Computed values

reaction Cu(dmap)2* → Cu(dmap)* + dmap* on Al-terminated θ-CuAl2(001) precovered with 5.5 C2H5 per nm², 1.83 nm² cell, dmap: 1-dimethylamino-2-propoxide; harmonic transition-state theory on optB88-vdW//rev-vdW-DF2 (remark: the same calculation in rev-vdW-DF2 missed its lab check on clean surfaces' barriers; the surface itself rearranges; the layer rearranges into a higher form than its reference, and a lower one may exist; an adsorbed state may be short-lived; it may split as it lands; may be too fast, as any rise to the separated fragments isn't counted); log10(kf/s⁻¹) at 200 °C 7.0; log10(kf/s⁻¹) at 300 °C 8.0; log10(kf/s⁻¹) at 400 °C 8.6
SiHCl3 adsorbed on Si-terminated NbSi2(10-12) precovered with 5.2 I per nm², 1.53 nm² cell; rev-vdW-DF2 (remark: this method missed its lab check on clean surfaces; the surface itself rearranges); adsorption energy ΔE_ads (exothermic negative) -0.52 eV
Si–Si bond rupture on H₂O attack in aqueous medium (silicon represented by the cluster SiH₂(SiH₃)–SiH₃), no-adduct direct mechanism, +1 explicit H2O, neat water; r²SCAN-D4/SMD//B3LYP-D4 (remark: this method missed its lab check; the change with temperature is unreliable); per-bond log10 TST rate (rate in s⁻¹) in water alone at T = 80 °C -11.0; per-bond log10 TST rate (rate in s⁻¹) in water alone at T = 160 °C -7.8
monoclinic HfO₂, O interstitial complexed with substitutional Zr on the Hf site, charge -1, spin 1/2, about C1 symmetry, nucleus: Hf with 8 O at 2.06 to 2.31 Å, 2.1 Å from the atom with the most spin; DD-PBE0 on HSE06 geometries (remark: this charge is never the stable one; the isotropic part lacks core polarization); isotropic hyperfine coupling constant of ¹⁷⁷Hf -25.8 MHz; ¹⁷⁷Hf anisotropic hyperfine parameter b (A∥ = a + 2b) -0.58 MHz
thermal ALD of Ir on Ir(111) from Ir(cod)Cp, then O2, then NH3, doses: 10 Pa for 2 s then 100 Pa for 10 s then 100 Pa for 10 s, with 5 s purges, cod: 1,5-cyclooctadiene; a mean-field microkinetic model on r²SCAN+rVV10//rev-vdW-DF2 (worse than guessing on published processes) (remark: this model missed its lab check; the model has no sink for the precursor's carbon, so any that stays limits growth; self-limited growth); net areal density of Ir atoms added per cycle at 400 °C 1.5 atoms/nm²
clean Si(111)-2×2 with adatoms, band of the bend of SiH bonded to two Cl and Si (the higher in wavenumber of 2 such; one mode per cell) at the reacting site after the step SiH2Cl2(g) → SiHCl2* + H* (at an adatom and the nearest rest atom (bare Si and bare Si)), 1.5 nm² cell; DFT (PBEsol) (remark: not checked against measurements; the product may have lower forms); IR intensity per cell from the dynamic dipole normal to the surface 0.1 km/mol
Ru (P63/mmc), cleavage through a sheet of Zr on Ru sites in the (0001) plane, 3.95 Zr per nm² or 1 per 4 primitive cells of the plane, neutral cell, cut between atomic planes 2.13 Å apart; PBEsol on rescaled r²SCAN geometries (remark: not checked against measurements); rigid ΔW_sep per Zr atom (doped minus pure crystal) -0.75 eV; rigid-block cohesive strength estimated at the separation of maximum traction in r2SCAN 37.7 GPa; estimated change in peak cohesive stress (σ_max − σ_max,pure)/σ_max,pure at the r2SCAN peak-traction opening -10.3 %
adsorbate-free RuO₂(110), ordered monolayer of the carboxylic acid C9H18O2 (R-COOH → RCOO* + H*, R = octyl, H* on a surface anion), coverage 5.1 molecules nm⁻², 2 per surface cell; BEEF-vdW on rev-vdW-DF2 geometries (remark: not checked against measurements; r2SCAN+rVV10's magnetism here may be an artefact); work function of the surface without the monolayer 5.78 eV
3C-SiC (F-43m), Be on Si's site, 3C polytype, charge -1, spin 1/2, about C3v symmetry, nucleus: Si with 4 C at 1.88 to 1.89 Å, 3.47 Å from the atom with the most spin, mean of 3 alike; hybrid DFT (HSE06); local spin population from Voronoi analysis -0.001 electrons; p-orbital spin population in the atom's PAW sphere -0.001 electrons
BN (F-43m), substitutional C on the N site, total magnetization (μB): 0 for q = +1, 1 for q = 0; HSE06 + one-dimensional multiphonon theory (remark: from an extrapolated curve; near or past the s-wave limit, so it only shows fast capture; such values missed their lab check badly, and real capture can be far faster); hole capture cross-section σp at 300 K via direct multiphonon emission, defect charge q = 0 before capture 2.2e-14 cm²; hole capture cross-section σp at 150 K via direct multiphonon emission, defect charge q = 0 before capture 3.1e-14 cm²; hole capture cross-section σp at 450 K via direct multiphonon emission, defect charge q = 0 before capture 1.8e-14 cm²; nonradiative hole capture coefficient at 300 K, direct multiphonon emission, for a centre initially in charge state 0 2.6e-07 cm³/s; Ea of the hole-capture cross-section σp(T) around 300 K (initial charge state q = 0) -0.01 eV
clean Ge(001)-2×1, reaction AsCl3(g) → AsCl2* + Cl* (dissociative adsorption; the two halves go to the two atoms of one dimer) at whichever two nearby dimer atoms give the lowest path (bare Ge and bare Ge), 2.56 nm² cell; RPBE//r²SCAN+rVV10 (remark: not checked against measurements); adsorption energy of the reactant before it reacts (negative values mean binding) 0.09 eV; product energy referenced to the separated reactants -1.30 eV
reaction iPr-dad* → CH3CH(CH3)NCHCHNC(CH3)CH3* + H* on Ni(111), iPr-dad: 1,4-diisopropyl-1,4-diazabutadiene; rev-vdW-DF2 (remark: this method missed its lab check); activation energy (Ea) relative to the adsorbed reactant state 0.73 eV; transition-state energy referenced to the vapor-phase reactant -1.93 eV
cubic Sc₂O₃ (Ia-3), substitutional Zr on the Sc site, Sc site with 6 O ligands, mean bond length 2.12 Å, net spin moment 1 μB when the charge is 0 and 0 μB when it is -1; DD-r²SCAN + one-dimensional multiphonon theory with HSE06 coupling (remark: one charge is never the lowest (negative U); such values missed their lab check badly, and real capture can be far faster); direct NMP electron capture cross section, 300 K, charge state 0 2.8e-15 cm²
C (Fd-3m), Os on C's site, charge -1, spin 1/2, about C3v symmetry, nucleus: C with 3 C at 1.50 Å and 1 Os at 1.82 Å, 1.82 Å from the atom with the most spin; r²SCAN on HSE06 geometries (remark: in a test radical the isotropic part was over 25% off the all-electron value); isotropic ¹³C hyperfine coupling constant 93.4 MHz; dipolar ¹³C hyperfine coupling constant T (A∥ = a_iso + 2T) 21.8 MHz
hydroxylated α-cristobalite SiO₂(101) (4.9 OH/nm², single silanols), etch step (*NH)Si(CH3)3 + H2O(g) → *NH2 + Si(CH3)3(OH)(g) (H2O breaking the last Si-N back bond), simulation box with 1.63 nm² in-plane area; r²SCAN+rVV10 (remark: charges from the smooth valence density); AIM atomic charge of the reacting N at the TS geometry -1.75 e; AIM atomic charge of the reacting Si at the TS geometry 2.85 e; AIM atomic charge of the reacting O at the TS geometry -1.34 e; AIM atomic charge of the reacting H at the TS geometry 0.53 e
oxygen vacancy with incorporated hydrogen near the interface between amorphous La₂O₃ and the amorphous SiO₂ beneath it, z = 0.5 Å into amorphous La₂O₃, with z = 0 at interface 1; HISS (remark: one site in one model; includes a wider rearrangement of the stack; the same calculation in HSE06 missed its lab check); defect level (+1/-1) above EV of a-La₂O₃ 4.21 eV
0.5 ML O/W(110) in the (2×1) phase with O in threefold hollows, reaction WF6 → WF5* + F* (dissociative adsorption), slab model with a 1.13 nm² lateral cell; r²SCAN+rVV10 (remark: a structure isn't fully relaxed; the saddle covers only part of the step; the saddle may be that of another motion); zero-point correction to Ea from the adsorbed state 0.02 eV; ΔZPE of the transition state relative to the separated reactants 0.00 eV
the aqueous cleavage of the Si-P bond of SiH2(OH)-PH2 (a cluster model of phosphorus-doped silicon) by water (helped by NH3), 3 further explicit waters, etchant at 1 mol/L, associative path; PBE0-D3(BJ)/SMD//B3LYP-D4 (remark: this method missed its lab check); activation free energy at 25 °C (largest rise from the reactants or any earlier minimum) 44.0 kJ/mol; log10 k (Eyring, per bond, k in s⁻¹, 25 °C, 1 M etchant) 5.1
first transition state in the aqueous cleavage of the B-O bond of B(OH)F-OSi(OH)3 (a cluster model of borosilicate glass) by H2F3⁻, 3 further explicit waters, etchant at 1 mol/L, associative path; at this point: B-F forms and 2 H transfers; ωB97M-V/SMD//B3LYP-D4; WBI of the B–O bond to the leaving group 0.96; intrinsic atomic orbital (IAO) charge on the B center 1.02 e; IAO charge on the leaving O -0.87 e; WBI(B–F, forming) 0.18
α-Al₂O₃ (R-3c), Cu interstitial defect complexed with substitutional N on the O site, charge +2, spin 1, about C1 symmetry, nucleus: Cu with 5 O at 1.93 to 2.01 Å, 1 N at 1.94 Å and 2 Al at 2.26 to 2.28 Å, part of the defect and with the most spin; PBEsol on HSE06 geometries (remark: transition-metal guests' couplings missed their lab check; much of the isotropic part may be the PAW potential's error; the orbital term is left out, and may be large); ⁶³Cu isotropic hyperfine constant -123 MHz
intragranular diffusion of W in bulk Cu; RPBE (remark: the same calculation in r2SCAN missed its lab check); energy barrier for migration of the pair formed by W on a Cu site and a Cu vacancy 1.14 eV
AlSb (F-43m), fully relaxed (111)[1-10] shear deformation; DFT (r2SCAN) (remark: this method missed its lab check); theoretical shear strength at the first true-stress peak 5.16 GPa; theoretical shear strength normalised by the shear modulus 0.192
CuBe (Pm-3m), cleavage on the (111) plane, with a stepped cut in a cell of 3.78 × 6.54 Å; DFT (r2SCAN) (remark: not checked against measurements); relaxed work of separation W_sep for the lowest-energy structure found with r2SCAN (both surfaces combined) 4.49 J/m2
one adsorbed N atom on an Rh(111) substrate; transition-state theory on RPBE with PBEsol's prefactor (remark: the same calculation in r2SCAN+rVV10 missed its lab check on barriers); surface-diffusion hop rate per path, lowest-barrier direction, 25 °C 48 s⁻¹; surface-diffusion hop rate per path, lowest-barrier direction, 100 °C 9100 s⁻¹; surface-diffusion hop rate per path, lowest-barrier direction, 250 °C 3.6e+06 s⁻¹; surface-diffusion hop rate per path, lowest-barrier direction, 400 °C 1e+08 s⁻¹